Simulation summary

one Ti atom on free-standing pristine monolayer 1H-MoS2, at 2% biaxial tension; rev-vdW-DF2 on r2SCAN+rVV10 geometries (remark: not checked against measurements; assumes that the spin changes freely); trans-sheet penetration energy barrier measured from the as-landed position: 0.92 eV
one Rh atom on free-standing pristine hexagonal bilayer SiO2; r2SCAN+rVV10 (remark: not checked against measurements); trans-sheet penetration energy barrier measured from the as-landed position: 0.25 eV; trans-sheet penetration energy barrier measured from the deepest adsorption or binding site: 0.31 eV
V adatom on a free-standing 1T-SnS<sub>2</sub> monolayer containing a single top-layer S vacancy; HSE06+rVV10 on r2SCAN+rVV10 geometries (remark: not checked against measurements; a trap on the path costs more to leave; from below, a trap on the path costs more to leave; assumes that the spin changes freely); crossing barrier from the upper face to the lower face, with the landed adatom as initial state: 0.44 eV; crossing barrier from the lower face to the upper face, with the landed adatom as initial state: 1.16 eV
single Mn atom on Se-deficient freestanding monolayer InSe, one Se atom removed from the top surface; HSE06+rVV10 on r2SCAN+rVV10 geometries (remark: not checked against measurements; a trap on the path costs more to leave; from below, a trap on the path costs more to leave; leaving the opening costs more); crossing barrier from the upper face to the lower face, with the landed adatom as initial state: 1.05 eV; crossing barrier from the lower face to the upper face, with the landed adatom as initial state: 0.69 eV
one Ta atom on suspended single-layer 1T-TiS<sub>2</sub> with a closest-spaced pair of V_S, one per face; RPBE on r2SCAN+rVV10 geometries (remark: not checked against measurements; the empty opening is metastable; a trap on the path costs more to leave; assumes that the spin changes freely); trans-sheet penetration energy barrier measured from the as-landed position: 1.32 eV
single Rh atom on freestanding graphene containing a C monovacancy at 2% biaxial tension; rev-vdW-DF2 on r2SCAN+rVV10 geometries (remark: not checked against measurements; leaving the opening costs more); trans-sheet penetration energy barrier measured from the as-landed position: 2.88 eV
Pd adatom on a free-standing 1T-HfSe<sub>2</sub> monolayer containing a single top-layer Se vacancy; rev-vdW-DF2 on r2SCAN+rVV10 geometries (remark: not checked against measurements); crossing barrier from the upper face to the lower face, with the landed adatom as initial state: 1.70 eV; crossing barrier from the lower face to the upper face, with the landed adatom as initial state: 0.52 eV
lone Pb atom on free-standing graphene with a triangular tetravacancy (central C and its three neighbours missing) singly H-terminated at its 6 rim sites; r2SCAN+rVV10 (remark: not checked against measurements); trans-sheet penetration energy barrier measured from the as-landed position: 1.68 eV
Bi on free-standing 1L h-BN with a V_B whose 3 under-coordinated rim atoms are replaced by O; r2SCAN+rVV10 (remark: not checked against measurements; assumes that the spin changes freely); trans-sheet penetration energy barrier measured from the as-landed position: 6.15 eV
single Ga atom on freestanding pristine monolayer InSe; rev-vdW-DF2 on r2SCAN+rVV10 geometries (remark: not checked against measurements; may not be converged); trans-sheet penetration energy barrier measured from the as-landed position: 1.51 eV
single W atom on suspended monolayer h-BN with a B monovacancy, 6% biaxial tension applied; RPBE on r2SCAN+rVV10 geometries (remark: not checked against measurements; assumes that the spin changes freely; leaving the opening costs more); trans-sheet penetration energy barrier measured from the as-landed position: 0.43 eV
isolated Ni atom on defective free-standing ML 1H-WS<sub>2</sub> (one V_S, upper S sublayer); RPBE on r2SCAN+rVV10 geometries (remark: not checked against measurements); crossing barrier from the upper face to the lower face, with the landed adatom as initial state: 5.10 eV; crossing barrier from the lower face to the upper face, with the landed adatom as initial state: 3.90 eV